Ag2TaNbO6 [R3]
functional: PBE
hole mass (harmonic mean over directions): 1.846 m_e
shear modulus (Hill average): 35.55 GPa
Young's modulus (Hill average): 98.20 GPa
elastic constant C11: 201.2 GPa
elastic constant C12: 112.6 GPa

SnSi6C7 [R3m], external pressure of 8 GPa
functional: PBE
hole mass (harmonic mean over directions): 0.628 m_e

AlNbO4 (aluminum niobate) [P-4m2]
functional: rSCAN
remark: doubtful
hole mass (harmonic mean over directions): 1.085 m_e

anhydrite (calcium sulfate) [Cmcm], +1.6% [100] uniaxial strain
functional: PBEsol
remark: doubtful
hole mass (harmonic mean over directions): 4.117 m_e

GaAlPAs [P3m1], -1% biaxial strain in the (0001) plane
functional: LDA
hole mass (harmonic mean over directions): 0.211 m_e
energy relative to the unstrained cell: 2.600 meV/atom
mean in-plane stress, positive in tension: -1.950 GPa

Ga7Te10 [R32], at 8 GPa
functional: LDA
hole mass (harmonic mean over directions): 1.013 m_e

cubic SrZrO3 [Pm-3m]
functional: r2SCAN
remark: doubtful
hole mass (harmonic mean over directions): 1.271 m_e

Au6K4S5 [P31m]
functional: PW91
hole mass (harmonic mean over directions): 2.086 m_e

W2LaLiSe8 [I-4]
functional: r2SCAN
hole mass (harmonic mean over directions): 1.023 m_e

ZnCdMgS3 [P3m1], -1.2% equibiaxial strain in (0001)
functional: PBE
hole mass (harmonic mean over directions): 0.525 m_e
energy relative to the unstrained cell: 2.505 meV/atom
mean in-plane stress, positive in tension: -1.318 GPa

HfGeO4 (hafnium germanate) [P-4m2]
functional: PBEsol
remark: doubtful
hole mass (harmonic mean over directions): 1.544 m_e

NaSbS2 (sodium antimony disulfide) [R-3m]
functional: LDA (VWN)
remark: doubtful
hole mass (harmonic mean over directions): 0.695 m_e